Computed values

Q: What does transition-state theory on rev-vdW-DF2//r2SCAN+rVV10 give for the reaction Mo(PhEt)2 → C16H19Mo* + H* (by C-H scission; Mo(PhEt)2 = bis(ethylbenzene)molybdenum) at a full inhibitor layer of 3-hexyne (bound by hexyne → C6H9* + ½ H2; 3.4 per nm²), less one molecule per cell, on W (110), bare (1.48 nm² cell, gas at 10 Pa) (remark: not checked against measurements; a structure isn't fully relaxed; with estimated vibrations)?
A: The log10 of the reactive uptake coefficient at 250 °C is -3.8.

Task: estimate the transition-state theory with Eckart tunneling on ωB97M-V//ωB97X-D3(BJ) result for the gas-phase ligand substitution of HfI₄ with SiH₃N(CH₃)₂, giving Hf(N(CH₃)₂)I3 and releasing SiH₃I (remark: not checked against measurements).
Answer: log10(k∞/k_coll) at 100 °C -10.9, log10(k∞/k_coll) at 200 °C -9.9, log10(k∞/k_coll) at 300 °C -9.2 and log10(k∞/k_coll) at 400 °C -8.7

Q: What does transition-state theory with Eckart tunneling on ωB97M-V//ωB97X-D3(BJ) give for the gas-phase abstraction Ru(EtCp)(dmpd) + CH3 → Ru(cyclo[C(CHCH3)CHCHCHCH])(dmpd) + CH4 (dmpd: 2,4-dimethylpentadienyl) (remark: not checked against measurements)?
A: The log10(k∞/k_coll) at 100 °C is -9.1, the log10(k∞/k_coll) at 200 °C is -8.2, the log10(k∞/k_coll) at 300 °C is -7.6 and the log10(k∞/k_coll) at 400 °C is -7.1.

Task: estimate the transition-state theory with Eckart tunneling on ωB97M-V//ωB97X-D3(BJ) result for the reaction of SiHCl₃ with HCOOH to form SiHCl₂OCHO and HCl in the gas phase (remark: this method missed its lab check on rates).
Answer: log10(k∞/k_coll) at 100 °C -14.8, log10(k∞/k_coll) at 200 °C -12.8, log10(k∞/k_coll) at 300 °C -11.6 and log10(k∞/k_coll) at 400 °C -10.6

Q: What does transition-state theory on rev-vdW-DF2//r2SCAN+rVV10 give for the reaction MoO2(acac)2 → C10H13MoO6* + H* (by C-H scission; MoO2(acac)2 = bis(acetylacetonato)dioxomolybdenum) at a full inhibitor layer of bis(dimethylamino)dimethylsilane (bound by SiMe2(NMe2)2 → SiC6H17N2* + ½ H2; 2.0 per nm²) on Mo (110), bare (1.54 nm² cell, gas at 10 Pa) (remark: not checked against measurements; the inhibitors move aside, over an unknown barrier; with estimated vibrations)?
A: The log10 of the reactive uptake coefficient at 250 °C is -7.8.

Task: estimate the transition-state theory with Eckart tunneling on ωB97M-V//ωB97X-D3(BJ) result for the gas-phase reaction Hf(CH3O)(MeCp)2(CH3) + SiH3OH → Hf(OSiH3)(CH3O)(MeCp)2 + CH4 (second reactant: a molecular model of a lone silanol, in its smallest model; surface modeled: silica) (remark: not checked against measurements).
Answer: log10(k∞/k_coll) at 100 °C -11.0, log10(k∞/k_coll) at 200 °C -10.3, log10(k∞/k_coll) at 300 °C -9.8 and log10(k∞/k_coll) at 400 °C -9.4

Q: What does transition-state theory with Eckart tunneling on ωB97M-V//ωB97X-D3(BJ) give for the gas-phase ligand exchange ScCp3 + Al(CH3)3 → Sc(CH3)Cp2 + Al(CH3)2Cp (remark: not checked against measurements; overstated, as the saddle lies below the reactants)?
A: The log10(k∞/k_coll) at 100 °C is -5.3, the log10(k∞/k_coll) at 200 °C is -5.1, the log10(k∞/k_coll) at 300 °C is -5.1 and the log10(k∞/k_coll) at 400 °C is -5.1.

Task: estimate the transition-state theory with Eckart tunneling on ωB97M-V//ωB97X-D3(BJ) (ωB97X-V for some structures) result for the gas-phase reaction MoO2Br2 + Si(CH3)(OSiH3)3 → MoO(OSi(OSiH3)3)(CH3)Br2 (second reactant: a molecular model of a methyl; surface modeled: a low-k organosilicate) (remark: not checked against measurements; another of the model's groups binds in the highest saddle, which may lie too low).
Answer: log10(k∞/k_coll) at 100 °C -26.5, log10(k∞/k_coll) at 200 °C -22.5, log10(k∞/k_coll) at 300 °C -19.9 and log10(k∞/k_coll) at 400 °C -18.0

Task: estimate the transition-state theory with Eckart tunneling on ωB97M-V//ωB97X-D3(BJ) result for the reaction of SiH₃N(CH₃)₂ with HCl to form SiH₃Cl and HN(CH₃)₂ in the gas phase (remark: this method missed its lab check on rates; overstated, as the saddle lies below the reactants).
Answer: log10(k∞/k_coll) at 100 °C -1.9, log10(k∞/k_coll) at 200 °C -2.5, log10(k∞/k_coll) at 300 °C -2.9 and log10(k∞/k_coll) at 400 °C -3.2

Q: What does transition-state theory with Eckart tunneling on ωB97M-V//ωB97X-D3(BJ) give for the homogeneous gas reaction in which SiF₄ and Al(C₂H₅)₃ swap ligands to yield SiF₃CH₂CH₃ and Al(C₂H₅)₂F (remark: not checked against measurements)?
A: The log10(k∞/k_coll) at 100 °C is -10.1, the log10(k∞/k_coll) at 200 °C is -9.2, the log10(k∞/k_coll) at 300 °C is -8.6 and the log10(k∞/k_coll) at 400 °C is -8.2.

Task: estimate the transition-state theory on r2SCAN+rVV10 result for the reaction Al(iBu)3 → AlC4H9* + C4H9* + C4H9* (in which further bonds part too; Al(iBu)3 = triisobutylaluminium) on Ru (0001), bare (1.57 nm² cell, gas at 10 Pa) (remark: this method missed its lab check on sticking probabilities; an upper limit; no saddle was found).
Answer: log10 of the reactive uptake coefficient at 250 °C 0.0

Task: estimate the transition-state theory with Eckart tunneling on ωB97M-V//ωB97X-D3(BJ) result for the gas-phase silylation ZnCl2 + SiH2Cl2 → Zn(SiHCl2)Cl + HCl (remark: not checked against measurements).
Answer: log10(k∞/k_coll) at 100 °C -28.0, log10(k∞/k_coll) at 200 °C -22.9, log10(k∞/k_coll) at 300 °C -19.5 and log10(k∞/k_coll) at 400 °C -17.1

Q: What does transition-state theory with Eckart tunneling on ωB97M-V//ωB97X-D3(BJ) give for the gas-phase protolysis WH2Cp2 + CH3OH → WH2(CH3O)Cp + CpH (remark: this method missed its lab check on rates; part of the path wasn't followed, so the barrier may be higher)?
A: The log10(k∞/k_coll) at 100 °C is -26.5, the log10(k∞/k_coll) at 200 °C is -22.1, the log10(k∞/k_coll) at 300 °C is -19.2 and the log10(k∞/k_coll) at 400 °C is -17.1.

Q: What does transition-state theory on ωB97M-V//r2SCAN+rVV10 give for the reaction F* + BuSH → SBu* + HF (BuSH = butanethiol) on a-HfO₂ with 6.7 F/nm² (1.19 nm² cell, gas at 10 Pa) (remark: r2SCAN+rVV10 missed its lab check on sticking probabilities; one patch of a glass that a learned potential made; the slab has a lower form)?
A: The log10 of the reactive uptake coefficient at 250 °C is -7.7.

Task: estimate the transition-state theory with Eckart tunneling on ωB97M-V//ωB97X-D3(BJ) result for the gas-phase ligand exchange MoF6 + BH3 → MoHF5 + BH2F (remark: not checked against measurements).
Answer: log10(k∞/k_coll) at 100 °C -6.8, log10(k∞/k_coll) at 200 °C -6.1, log10(k∞/k_coll) at 300 °C -5.6 and log10(k∞/k_coll) at 400 °C -5.2

Q: What does transition-state theory with Eckart tunneling on ωB97M-V//ωB97X-D3(BJ) give for the abstraction RhCl(PF₃)₂(g) + SiH₃(g) → Rh(PF₃)₂(g) + SiH₃Cl(g) (remark: not checked against measurements; in ωB97M-V at 300 °C it's limited by collisions, so only an upper bound; part of the path wasn't followed, so the barrier may be higher; overstated, as the saddle lies below the reactants)?
A: The log10(k∞/k_coll) at 100 °C is 0.0, the log10(k∞/k_coll) at 200 °C is 0.0, the log10(k∞/k_coll) at 300 °C is 0.0 and the log10(k∞/k_coll) at 400 °C is 0.0.

Q: What does transition-state theory on HSE06-D3(BJ)//r2SCAN+rVV10 give for the reaction [C4H9O3P]H* + Hf(NMe2)4 → [C4H9O3P]Hf(NMe2)3* + HNMe2 (Hf(NMe2)4 = tetrakis(dimethylamido)hafnium) at a full inhibitor layer of butylphosphonic acid (bound by BuPO3H2 + OH* → PC4H10O3* + H2O; 5.4 per nm²), less one molecule per cell, on amorphous Al₂O₃ film surface with an areal OH density of 7.2/nm² (1.11 nm² cell, gas at 10 Pa) (remark: not checked against measurements; an upper limit; one patch of a glass that a learned potential made; the reference layer relaxed to a lower form; the slab has a lower form; with estimated vibrations)?
A: The log10 of the reactive uptake coefficient at 250 °C is 0.0.

Q: What does transition-state theory on optB88-vdW//r2SCAN+rVV10 give for the reaction C5H7O2* + H2O → Hacac + OH* at a full inhibitor layer of acetylacetone (enol) (bound by Hacac → C5H7O2* + ½ H2; 2.7 per nm²) on bare Cu(111) (1.48 nm² cell, gas at 10 Pa) (remark: r2SCAN+rVV10 missed its lab check on layers' densities and losses; an upper limit; from a constrained structure, not a true saddle; with estimated vibrations)?
A: The log10 of the reactive uptake coefficient at 250 °C is -5.0.

Task: estimate the transition-state theory with Eckart tunneling on ωB97M-V//ωB97X-D3(BJ) result for the gas-phase silylation MoHCp(CO)3 + SiH4 → Mo(SiH3)Cp(CO)3 + H2 (remark: not checked against measurements; part of the path wasn't followed, so the barrier may be higher).
Answer: log10(k∞/k_coll) at 100 °C -30.6, log10(k∞/k_coll) at 200 °C -24.8, log10(k∞/k_coll) at 300 °C -21.1 and log10(k∞/k_coll) at 400 °C -18.4

Q: What does transition-state theory on rev-vdW-DF2//r2SCAN+rVV10 give for the reaction [C5H7O2]* + Ru(cymene)(chd) → [C5H7O2]Ru(cymene)* + chd (Ru(cymene)(chd) = (1,3-cyclohexadiene)(p-cymene)ruthenium) at a full inhibitor layer of acetylacetone (enol) (bound by Hacac + NH2* → C5H7O2* + NH3; 3.4 per nm²) on amorphous Si₃N₄ with 4.3 NH₂ and 4.3 NH per 100 Å² of surface (1.16 nm² cell, gas at 10 Pa) (remark: not checked against measurements; its edge-sharing tetrahedra may be unusually reactive; no saddle was found; one patch of a glass that a learned potential made; the products lie above the transition state; the slab has a lower form; with estimated vibrations)?
A: The log10 of the reactive uptake coefficient at 250 °C is -24.0.

Task: estimate the transition-state theory with Eckart tunneling on ωB97M-V//ωB97X-D3(BJ) result for the gas-phase silylation Al(CH3)2Cl + SiHCl3 → Al(SiCl3)(CH3)2 + HCl (remark: not checked against measurements).
Answer: log10(k∞/k_coll) at 100 °C -28.2, log10(k∞/k_coll) at 200 °C -23.4, log10(k∞/k_coll) at 300 °C -20.2 and log10(k∞/k_coll) at 400 °C -18.0

Q: What does transition-state theory on optB88-vdW//r2SCAN+rVV10 give for the reaction MoCl5 → MoCl4* + Cl* at a full inhibitor layer of benzotriazole (bound by benzotriazole → C6H4N3* + ½ H2; 5.0 per nm²) on pristine TiN(100) (1.78 nm² cell, gas at 10 Pa) (remark: not checked against measurements; from a constrained structure, not a true saddle; with estimated vibrations)?
A: The log10 of the reactive uptake coefficient at 400 °C is -34.6.

Q: What does transition-state theory on r2SCAN+rVV10 give for the reaction HfCp2Me2 → HfC12H16* (in which its Hf-C bond parts; HfCp2Me2 = bis(cyclopentadienyl)dimethylhafnium) on OH-terminated a-MoO₃ (4.1 OH/nm²) as a model for molybdenum native oxide (1.46 nm² cell, gas at 10 Pa) (remark: this method missed its lab check on sticking probabilities; a spin crossing wasn't calculated; an upper limit; no saddle was found; one patch of a glass that a learned potential made)?
A: The log10 of the reactive uptake coefficient at 250 °C is 0.0.

Q: What does transition-state theory with Eckart tunneling on ωB97M-V//ωB97X-D3(BJ) give for the homogeneous gas reaction in which TaBr₅ and SiH₂Cl₂ swap ligands to yield TaBr₄Cl and SiH₂BrCl (remark: not checked against measurements)?
A: The log10(k∞/k_coll) at 100 °C is -14.9, the log10(k∞/k_coll) at 200 °C is -13.0, the log10(k∞/k_coll) at 300 °C is -11.7 and the log10(k∞/k_coll) at 400 °C is -10.8.